{"compound": "intermetallic Fe2PdNi6", "system": "(001) film, film thickness ~7 Å, plane indexed on the ordered lattice, Co replacing the outermost Ni atoms", "method": "DFT (r2SCAN)", "work function φ [eV]": 4.2}
{"compound": "intermetallic Nb8Fe(0 0 1) surface", "space_group": "Fmmm, no. 69", "system": "13.6 Å slab", "method": "DFT (r2SCAN)", "work function φ [eV]": 4.6}
{"compound": "ordered Cd0.125Hg0.75Zn0.125S", "space_group": "P-42m, no. 111", "system": "V_Hg⁰ defect (site 1 of 3), 32-atom supercell, referenced to the pure elements", "method": "DFT (PBEsol)", "E_f [eV]": 2.5}
{"compound": "intermetallic SrMgPd2Hg", "space_group": "F222, no. 22", "method": "AM05", "N(E) within ~0.4 eV of EF [states/eV per atom]": 0.363}
{"compound": "lanthanum rhodium silicide (LaRhSi2)", "space_group": "P21/m, no. 11", "system": "(1 0 0) facet, 8.8 Å slab", "method": "HSEsol+SOC", "remark": "doubtful: it includes the strain energy of another functional's geometry", "surface formation energy [J/m²]": 1.5}
{"compound": "calcium lead hafnium oxide (CaPbHf2O6)", "space_group": "Imm2, no. 44", "system": "Ag_Ca defect, on 1 of 4 sublattice sites", "method": "DFT (PBEsol)", "remark": "doubtful", "net magnetic moment of the simulation cell (spin only) [μ_B]": 0.000, "largest on-site spin moment [μ_B]": 0.000}
{"compound": "Co2Ni3Al3", "space_group": "Amm2", "method": "SevenNet-0 (machine-learned potential)", "remark": "doubtful: it relaxed to a cell whose proportions differ from the given one's by over 8%", "bulk modulus B0 [GPa]": 159}
{"compound": "strontium gold phosphide (SrAu2P)", "space_group": "I-4m2, no. 119", "system": "(1 0 0) facet, 8.7 Å slab", "method": "DFT (PBEsol)", "work function φ [eV]": 3.7}
{"compound": "ordered ScSe0.5S0.5(11-20) surface", "space_group": "R3m, no. 160", "system": "10.9 Å slab", "method": "r2SCAN+rVV10", "work function φ [eV]": 3.3}
{"compound": "ordered AlP0.2Sb0.8", "space_group": "Imm2, no. 44", "system": "Sb_P⁰ defect, 70-atom supercell, referenced to the pure elements", "method": "vdW-DF-cx", "remark": "doubtful: it includes the strain energy of another functional's geometry", "E_f [eV]": 0.8}
{"compound": "intermetallic Ru2PtGa3(1 0 0) surface", "space_group": "Cmmm, no. 65", "system": "8.4 Å slab", "method": "DFT (r2SCAN)", "surface formation energy [J/m²]": 1.8}
{"compound": "Cs3SbTe3", "space_group": "R3m, no. 160", "system": "Ge_Sb defect, on 1 of 4 sublattice sites", "method": "DFT (LDA)", "remark": "doubtful: it includes the strain energy of another functional's geometry", "substitution energy [eV]": 0.6}
{"compound": "intermetallic BaPdAg", "space_group": "P-6m2, no. 187", "method": "DFT (PBEsol)", "N(E) within ~0.4 eV of EF [states/eV per atom]": 0.374}
{"compound": "manganese rhenium oxide (Mn3ReO6)", "space_group": "P21/c, no. 14", "system": "(0 1 0) facet, 10.5 Å slab", "method": "DFT (r2SCAN)", "remark": "not the ground state; doubtful", "IP [eV]": 5.1}
{"compound": "Zr4RuN2", "space_group": "Cmcm", "system": "S substituting for N, 1 in 8", "method": "r2SCAN+SOC", "N(E) within ~0.4 eV of EF [states/eV per atom]": 0.459}
{"compound": "cesium copper gold chloride (Cs2CuAuCl6)", "space_group": "I4/mmm, no. 139", "system": "O_Cl defect (next to 1 Au), on 1 of 18 sublattice sites", "method": "DFT (PBEsol)", "substitution energy [eV]": 1.3}
{"compound": "tin bromide (SnBr2)", "space_group": "P-3m1, no. 164", "system": "sheet, 1L nanosheet", "method": "r2SCAN+rVV10", "IP [eV]": 6.7}
{"compound": "intermetallic Ti4MoIr3(1 0 0) surface", "space_group": "I4/mmm, no. 139", "system": "8.8 Å slab", "method": "DFT (LDA)", "work function φ [eV]": 4.3}
{"compound": "indium selenide (In2Se)", "space_group": "P63/mmc, no. 194", "method": "DFT (LDA)", "remark": "doubtful", "N(E) within ~0.4 eV of EF [states/eV per atom]": 0.285}
{"compound": "Cr3Si-type Mo3Si", "method": "SCAN", "remark": "doubtful: the average over energy may be far from the value at the Fermi level itself, and can even change the other way", "N(E) within ~0.4 eV of EF [states/eV per atom]": 0.461}
{"compound": "yttrium zirconium boride (YZrB4)", "space_group": "P6/mmm, no. 191", "system": "(11-20) facet, 9.6 Å slab", "method": "PET-MAD-S 1.6 (machine-learned potential)", "surface formation energy [J/m²]": 2.7}
{"compound": "ordered HfS1.5Te0.5", "space_group": "C2/m, no. 12", "system": "sheet, 1L nanosheet", "method": "rev-vdW-DF2", "remark": "doubtful: the gap is so narrow that the bands may be crossed or inverted", "calculated lowest direct bandgap [eV]": 0.305}
{"compound": "ordered Sn0.0625Si0.9375", "space_group": "Cm, no. 8", "method": "DFT (r2SCAN)", "length of lattice vector a [Å]": 6.742, "b-axis lattice constant [Å]": 3.893, "c-axis lattice parameter [Å]": 25.59}
{"compound": "intermetallic HfCu2(1 1 0) surface", "space_group": "I4/mmm, no. 139", "system": "4.6 Å slab", "method": "DFT (r2SCAN)", "surface formation energy [J/m²]": 1.6}